DFT results

the sodium strontium phosphide NaSrP [P-62m, No. 189] was studied in PBEsol (remark: doubtful: it includes the strain energy of another functional's geometry), where its formation energy equals -0.81 eV per atom.

Within revPBE, the (010) face of KHS [P2<sub>1</sub>/m, No. 11] (12.2 Å film) (remark: doubtful: it includes the strain energy of another functional's geometry) is found to have a surface energy of 0.12 J/m².

The (010) face of ordered Mg<sub>0.25</sub>Zn<sub>0.75</sub>O [Amm2, No. 38] (11.7 Å film) was studied in PBEsol, where its surface energy equals 2.82 J/m².

The (11-20) face of GaAlNP [P3m1, No. 156] (3.5 Å film) was studied in PBEsol, where its calculated band gap equals 2.43 eV.

Within PBE, the (11-20) surface of InGaPAs [P3m1] (6.1 Å film) is found to have an ionization potential of 5.38 eV.

rock-salt NaCl was studied in PET-OMat-S (machine-learned potential), where its bulk modulus equals 24 GPa. Experiment gives it a bulk modulus of 24 GPa (300 K).

Pb substituting for Al in GaAlO3 [R3c] (1 in 8) was studied in PBE, where its net spin moment of the cell equals 0.926 μB and its largest spin moment on one atom equals 0.124 μB.

ordered Na<sub>0.5</sub>Li<sub>0.5</sub>C [Imm2, No. 44] was studied in PET-MAD-S 1.6 (machine-learned potential), where its energy of mixing from LiC and NaC in the Immm structure equals 61.25 meV/atom.

double perovskite K<sub>2</sub>AgSbCl<sub>6</sub> was studied in r2SCAN, where its volume equals 29.7 Å³ per atom.

Au-site Cd (Cd<sub>Au</sub>) (next to 4 Bi and 8 Pd) in Pd<sub>6</sub>Au<sub>3</sub>In<sub>2</sub>Bi intermetallic [Fmmm, No. 69] (1 in 6) was studied in PBEsol, where its density of states within about 0.4 eV of the Fermi level equals 0.414 states/eV per atom.

The (11-20) surface of Ga2InSb3 [P3m1] (6.6 Å film) was studied in PET-MAD-S 1.6 (machine-learned potential), where its surface energy equals 0.52 J/m².

A (001)-oriented film of AgCuSn intermetallic (about 13 Å thick) was studied in r²SCAN+D3(BJ), where its work function equals 4.43 eV.

The (100) face of Ti<sub>3</sub>TaNi<sub>2</sub>Al<sub>6</sub> intermetallic [P2/m, No. 10] (13.5 Å film) was studied in PBEsol, where its work function equals 4.80 eV.

Within PW91, Hf-site Sc (Sc<sub>Hf</sub>) (site 2 of 3) in hafnium titanium carbide Hf<sub>2</sub>TiC<sub>3</sub> [P2/m, No. 10] (25% Sc) is found to have a density of states within about 0.4 eV of the Fermi level of 0.219 states/eV per atom.

Te-site I (I<sub>Te</sub>) in a sheet of HfSeTe (14.3% I) was studied in SCAN (remark: doubtful), where its work function equals 4.61 eV.

Within LDA, C-site P (P<sub>C</sub>) (site 6 of 6) in TiSiC<sub>2</sub> [P3m1, No. 156] (1 in 24) (remark: doubtful: the moment doesn't fit the electron count, so bands are partly filled on this k-mesh) is found to have a calculated widest gap near the Fermi level of 0.880 eV and a calculated gap between filled and empty levels of 0.000 eV.

The (100) face of tetragonal HfO<sub>2</sub> (8.9 Å film) was studied in LDA (remark: doubtful: it includes the strain energy of another functional's geometry), where its surface energy equals 1.86 J/m².

The (010) face of tantalum oxide Ta<sub>2</sub>O<sub>5</sub> [Cmmm, No. 65] (19.5 Å film) was studied in PBE, where its ionization potential equals 5.63 eV.

The (11-20) surface of LiBC [P63/mmc] (4.1 Å film) was studied in r2SCAN, where its calculated smallest direct gap equals 0.736 eV.

Within PBE, the (010) face of NiAg<sub>2</sub>Cu<sub>2</sub>Al<sub>5</sub> intermetallic [Cm, No. 8] (4.1 Å film) (remark: doubtful: it includes the strain energy of another functional's geometry) is found to have a surface energy of 1.10 J/m².

The (11-20) face of PbSnSSe [R3m, No. 160] (6.3 Å film) was studied in LDA (remark: doubtful: it includes the strain energy of another functional's geometry), where its surface energy equals 0.64 J/m².

Within r2SCAN, neutral interstitial Li (Li<sub>i</sub>) in NaCl-type RbBr (32-atom cell) (remark: doubtful: the moment doesn't fit the electron count, so bands are partly filled on this k-mesh) is found to have a net spin moment of the cell of 0.719 μB and a largest spin moment on one atom of 0.004 μB.

Within PBE+D4, HgZn<sub>2</sub>S<sub>2</sub>Se [Imm2, No. 44] is found to have a mean electron effective mass of 0.09 electron masses.

The (0001) face of hcp Gd [P6<sub>3</sub>/mmc, No. 194] (5.8 Å film) was studied in revPBE (remark: doubtful: it includes the strain energy of another functional's geometry), where its surface energy equals 0.81 J/m².